We ran DFT-r2SCAN on an O atom (bonded to 3 In and 1 Zn; 3.07 Å from the defect) at an O vacancy holding two H (charge 0; as two H on metals; the missing O was bonded to 2 In and 2 Zn; nearest metals Zn at 1.8 Å, Zn at 2.0 Å, In at 2.2 Å, Ga at 3.4 Å and Ga at 3.5 Å) in amorphous InGaZnO4 generated with a cooling rate of 270 K/ps (remark: such values missed their lab check; a learned potential made the glass; includes a lasting rearrangement of the glass) and found that its ¹⁷O quadrupolar coupling constant C_Q is 2.73 MHz and its EFG tensor asymmetry is 0.76.